DFT results

Na5Sn2 (R-3m) by DFT-r2SCAN -> interband ε2 (3 eV) 12, interband ε2 (5 eV) 2.8
Ti3Co2Zn3 (P-62m) by DFT-r2SCAN -> absorption of a small sphere in water (400 to 700 nm) 12 μm²/μm³, absorption of a small sphere in water (700 to 1350 nm) 4.7 μm²/μm³
YMgSn (I4/mmm, no. 139) by DFT-r2SCAN -> states at the Fermi level per eV per atom of its element (Y 4d) 0.60, states at the Fermi level per eV per atom of its element (Sn 5s) 0.010, states at the Fermi level per eV per atom of its element (Sn 5p) 0.23
Bi$_2$SeS$_2$ (Immm, no. 71) by r²SCAN shifted to the HSE06 gap+SOC -> refractive index at long wavelengths 4.43, electronic permittivity 19.6, refractive index at 589 nm 4.89, birefringence at long wavelengths 0.533, birefringence at 589 nm 1.459, onset of direct absorption at 1 per μm 0.59 eV
Ba$_2$YReO$_6$ (Fm$\bar{3}$m, no. 225) by DFT-r2SCAN -> bulk modulus 154 GPa
Au$_2$MnAl (P4/mmm, no. 123) by DFT-r2SCAN -> log moment slope with log volume 0.40, hydrostatic bulk modulus 133 GPa
SrCu2 (I41/amd) by DFT-r2SCAN -> volume 22.0 Å³ per atom
Y$_6$AuSe$_5$ (C2/m, no. 12) by DFT-r2SCAN -> nearest neighbours (Y–Au) 2.83 Å, nearest neighbours (Y–Se) 2.90 Å